Calculated properties

Compound & System & Method & Remark & Shift in adsorption energy vs. the clean surface (positive if weaker) [eV] \\
\hline
Al(CH₃)₃ on CH₃-precovered Rh(111) (7.0 CH₃/nm²) & simulation cell of 1.01 nm² in the surface plane & optB88-vdW//rev-vdW-DF2 & the same calculation in rev-vdW-DF2 missed its lab check on clean surfaces; it binds differently on the clean surface & 1.34 \\
Mo((CH3)3CN)2(N(CH3)2)2 adsorbed on Mo(110) precovered with 9.1 NH per nm² & simulation cell of 1.75 nm² in the surface plane & r2SCAN+rVV10//rev-vdW-DF2 & the same calculation in rev-vdW-DF2 missed its lab check on clean surfaces; it may split as it lands; it binds differently on the clean surface & 3.99 \\
RuO₄ on Ru(0001) with 9.8 preadsorbed O atoms per nm² & simulation cell of 1.02 nm² in the surface plane & r2SCAN+rVV10//rev-vdW-DF2 & the same calculation in rev-vdW-DF2 missed its lab check on clean surfaces; an adsorbed state may be short-lived; it may split as it lands; a ligand has nearly left the adsorbed molecule; it binds differently on the clean surface & 2.44 \\
Mo(N(CH3)2)2 adsorbed on Si-terminated tetragonal MoSi2(112) precovered with 14.5 Si per nm² & 1.65 nm² cell & r2SCAN+rVV10//rev-vdW-DF2 & the same calculation in rev-vdW-DF2 missed its lab check on clean surfaces; the surface itself rearranges; the search may have missed a lower arrangement of the layer; the clean surface's cell may differ in width & 1.69 \\
adsorbed Al(C₂H₅)₃ on NiAl(110) (mixed Al/Ni termination, C₂H₅ precoverage 5.3 nm⁻²) & simulation cell of 0.94 nm² in the surface plane & RPBE//rev-vdW-DF2 & the same calculation in rev-vdW-DF2 missed its lab check on clean surfaces; the layer rearranges into a lower form than its reference; an adsorbed state may be short-lived; it binds differently on the clean surface & 0.13 \\
Ir(CH₂CHCH₂)₃ on CH₃C-precovered Ir(111) (3.7 CH₃C/nm²) & simulation cell of 1.61 nm² in the surface plane & optB88-vdW//rev-vdW-DF2 & the same calculation in rev-vdW-DF2 missed its lab check on clean surfaces; it binds differently on the clean surface & 0.51 \\
AlH(CH3)2 adsorbed on Al-terminated θ-CuAl2(001) precovered with 2.2 acac per nm² & 1.83 nm² cell, acac: acetylacetonate & rev-vdW-DF2 & this method missed its lab check on clean surfaces; the surface itself rearranges; the layer rearranges into a lower form than its reference; the clean surface's cell may differ in width & 0.11 \\
adsorbed SiH₃N(CH₃)₂ on the silicon-terminated (111) surface of CoSi₂ already bearing 3.6 N(CH₃)₂ per square nanometer & simulation cell of 1.12 nm² in the surface plane & optB88-vdW//rev-vdW-DF2 & the same calculation in rev-vdW-DF2 missed its lab check on clean surfaces; it binds differently on the clean surface & 0.44 \\